Computed values

Q: What does PET-OMat-S (machine-learned potential) give for Al3Nb3Si2C4 [P-3m1]?
A: The elastic modulus C44 is 38.53 GPa, the ν_VRH is 0.329, the polycrystalline P-wave velocity is 7.085 km/s, the polycrystalline transverse sound velocity is 3.575 km/s and the Debye temperature from elastic constants is 513.5 K.

Q: What does MACE-MPA-0 (machine-learned potential) give for Cu4Pd3Ir [P4/mmm]?
A: The elastic modulus C44 is 100.7 GPa, the ν_VRH is 0.374, the polycrystalline P-wave velocity is 4.184 km/s, the polycrystalline transverse sound velocity is 1.875 km/s and the Debye temperature from elastic constants is 263.5 K.

Task: estimate the MACE-MPA-0 (machine-learned potential) result for Ni8Re [I4/mmm].
Answer: elastic modulus C44 140.1 GPa, ν_VRH 0.297, polycrystalline P-wave velocity 5.917 km/s, polycrystalline transverse sound velocity 3.178 km/s and Debye temperature from elastic constants 470.1 K

Task: estimate the PET-OMat-S (machine-learned potential) result for ordered Ti0.25Hf0.25Zr0.5 [P4/mmm].
Answer: elastic modulus C44 31.10 GPa, ν_VRH 0.350, polycrystalline P-wave velocity 3.882 km/s, polycrystalline transverse sound velocity 1.865 km/s and Debye temperature from elastic constants 224.6 K

Task: estimate the DFT (PBEsol) result for CuNiMg2 [Fm-3m].
Answer: elastic modulus C44 71.15 GPa, ν_VRH 0.308, polycrystalline P-wave velocity 5.282 km/s, polycrystalline transverse sound velocity 2.780 km/s and Debye temperature from elastic constants 380.8 K

Q: What does MACE-MPA-0 (machine-learned potential) give for Li2SrSnTe4 [I-42m]?
A: The elastic modulus C44 is 11.62 GPa, the maximum phonon frequency at Γ (simulation cell) is 286.8 cm^-1, the ν_VRH is 0.301, the polycrystalline P-wave velocity is 2.935 km/s, the polycrystalline transverse sound velocity is 1.565 km/s and the Debye temperature from elastic constants is 162.8 K.

Task: estimate the PET-MAD-S 1.6 (machine-learned potential) result for TiYN2 [R-3m].
Answer: elastic modulus C44 162.2 GPa, ν_VRH 0.199, polycrystalline P-wave velocity 8.255 km/s, polycrystalline transverse sound velocity 5.059 km/s and Debye temperature from elastic constants 729.5 K

Q: What does PET-OMat-S (machine-learned potential) give for ZnGePAs [R3m]?
A: The elastic modulus C44 is 27.98 GPa, the ν_VRH is 0.259, the polycrystalline P-wave velocity is 4.793 km/s, the polycrystalline transverse sound velocity is 2.733 km/s and the Debye temperature from elastic constants is 321.9 K.

Q: What does MACE-MPA-0 (machine-learned potential) give for PdNbGe [I4/mmm]?
A: The elastic modulus C44 is 47.84 GPa, the ν_VRH is 0.356, the polycrystalline P-wave velocity is 5.229 km/s, the polycrystalline transverse sound velocity is 2.471 km/s and the Debye temperature from elastic constants is 327.2 K.

Task: estimate the PET-MAD-S 1.6 (machine-learned potential) result for Zn3Cu2 [R-3m].
Answer: elastic modulus C44 32.70 GPa, ν_VRH 0.363, polycrystalline P-wave velocity 4.279 km/s, polycrystalline transverse sound velocity 1.982 km/s and Debye temperature from elastic constants 284.9 K

Task: estimate the PET-OMat-S (machine-learned potential) result for CdHfSc4 [P4/mmm].
Answer: elastic modulus C44 45.13 GPa, ν_VRH 0.336, polycrystalline P-wave velocity 4.086 km/s, polycrystalline transverse sound velocity 2.032 km/s and Debye temperature from elastic constants 237.5 K

Task: estimate the PBEsol+D3(BJ) result for InKCl2 [R-3m] (remark: doubtful: it relaxed to a cell whose proportions differ from the given one's by over 8%).
Answer: elastic modulus C44 -8.77 GPa

Task: estimate the PET-OMat-S (machine-learned potential) result for Sc2NS [R3m].
Answer: elastic modulus C44 88.26 GPa, ν_VRH 0.218, polycrystalline P-wave velocity 8.088 km/s, polycrystalline transverse sound velocity 4.854 km/s and Debye temperature from elastic constants 654.4 K

Task: estimate the DFT (PBEsol) result for AlInCu2Se4 [I-42m].
Answer: elastic modulus C44 34.80 GPa, ν_VRH 0.334, polycrystalline P-wave velocity 4.365 km/s, polycrystalline transverse sound velocity 2.179 km/s and Debye temperature from elastic constants 257.4 K

Task: estimate the DFT (PBEsol) result for ordered InP0.4Sb0.6 [I-4m2].
Answer: elastic modulus C44 29.95 GPa, ν_VRH 0.298, Vickers hardness predicted by an empirical model 3.540 GPa, polycrystalline P-wave velocity 3.879 km/s, polycrystalline transverse sound velocity 2.080 km/s and Debye temperature from elastic constants 220.9 K

Task: estimate the MACE-MPA-0 (machine-learned potential) result for Ba2SrLu4O9 [R3].
Answer: elastic modulus C44 43.96 GPa, maximum phonon frequency at Γ (simulation cell) 656.9 cm^-1, mixing energy relative to Ba3Lu4O9 and Sr3Lu4O9 in the R3 structure -8.485 meV/atom, ν_VRH 0.285, polycrystalline P-wave velocity 4.908 km/s and polycrystalline transverse sound velocity 2.690 km/s

Task: estimate the MACE-MPA-0 (machine-learned potential) result for Mg2Lu3In [P-3m1].
Answer: elastic modulus C44 22.47 GPa, maximum phonon frequency at Γ (simulation cell) 203.7 cm^-1, ν_VRH 0.289, polycrystalline P-wave velocity 3.406 km/s, polycrystalline transverse sound velocity 1.855 km/s and Debye temperature from elastic constants 209.2 K

Task: estimate the PET-MAD-S 1.6 (machine-learned potential) result for Au2AgIn [P4/mmm].
Answer: elastic modulus C44 19.25 GPa and ν_VRH 0.433

Task: estimate the MACE-MPA-0 (machine-learned potential) result for RhNiCd2 [P4/mmm] (remark: doubtful: it relaxed to a cell whose proportions differ from the given one's by over 8%).
Answer: elastic modulus C44 85.09 GPa, ν_VRH 0.365, polycrystalline P-wave velocity 4.015 km/s, polycrystalline transverse sound velocity 1.853 km/s and Debye temperature from elastic constants 245.3 K

Q: What does DFT (PBEsol) give for BiK2F6 [P-3m1]?
A: The elastic modulus C44 is 10.33 GPa, the maximum phonon frequency at Γ (simulation cell) is 469.4 cm^-1, the ν_VRH is 0.308, the polycrystalline P-wave velocity is 2.981 km/s, the polycrystalline transverse sound velocity is 1.569 km/s and the Debye temperature from elastic constants is 204.7 K.

Task: estimate the Stillinger-Weber (force field) result for Hg3Cd3S4Se2 [P3m1].
Answer: elastic modulus C44 26.05 GPa, ν_VRH 0.288, polycrystalline P-wave velocity 3.880 km/s, polycrystalline transverse sound velocity 2.116 km/s and Debye temperature from elastic constants 237.4 K

Task: estimate the BEEF-vdW result for AgNiMg2 [Fm-3m].
Answer: elastic modulus C44 49.56 GPa and ν_VRH 0.320

Task: estimate the PET-OMat-S (machine-learned potential) result for Mg3Cd3S2Se4 [P-3m1].
Answer: elastic modulus C44 34.85 GPa, ν_VRH 0.267, polycrystalline P-wave velocity 4.681 km/s, polycrystalline transverse sound velocity 2.640 km/s and Debye temperature from elastic constants 315.1 K

Q: What does PET-MAD-S 1.6 (machine-learned potential) give for Cd2SnPbAs4 [I-42m]?
A: The elastic modulus C44 is 30.18 GPa, the ν_VRH is 0.319, the polycrystalline P-wave velocity is 3.660 km/s, the polycrystalline transverse sound velocity is 1.888 km/s and the Debye temperature from elastic constants is 204.6 K.